Crystal  Symmetry  Functional  Compression modulus [GPa]
AgCs2SbCl6 double perovskite  Fm-3m  r2SCAN  29